Simulation summary

[SevenNet-l3i5 (machine-learned potential)] Fe₂Pd₃Ag₃ (No. 99): enthalpy of formation = 0.10 eV atom⁻¹
[PBE+D3(BJ)] MoNbSe₄ (No. 187): enthalpy of formation = -0.76 eV atom⁻¹
[PBEsol] HfTi₃Si₄ (No. 6), biaxially strained by +3% in the (001) plane: volume = 15.6 Å^3/atom
[PBEsol] AuAg₂Sn₃ (No. 42), -2% strain applied along the [100] axis: near-Fermi-level density of states (DOS, window half-width ≈ 0.2 eV) = 0.344 states/eV per atom, elastic strain energy = 2.625 meV per atom, σ (uniaxial, tension positive) = -1.954 GPa
[PBEsol] Pb₃Ti₂S₇ (No. 139): enthalpy of formation = -0.79 eV atom⁻¹
[r²SCAN] In₂PAs (No. 156): computed energy gap = 0.67 eV
[PBEsol] MoSi4C5 (P3m1), +1.5% uniaxial strain along [0001]: cell parameter a = 3.080 Å, c = 13.29 Å, volumetric mass density = 4.081 g/cm^3, nearest-neighbor distance averaged over all atoms = 1.902 Å, minimum first-shell distance around Mo = 2.015 Å, distance from molybdenum to the furthest atom in its first coordination sphere = 2.123 Å
[PBEsol] orthorhombic NaBF₄, under +1.2% shear between [010] and [001] (remark: doubtful): directionally averaged hole effective mass (harmonic mean) = 6.561 m_0